{"formula": "4H-silicon carbide", "case": "Cl replacing C, 4H crystal, hexagonal (h) carbon lattice site, Q = +2, electron spin 1/2, roughly Cs defect geometry", "xc": "PBEsol on HSE06 geometries", "total net spin on carbon atoms [electrons]": 0.29, "total net spin on chlorine atoms [electrons]": 0.02, "total net spin on silicon atoms [electrons]": 0.69}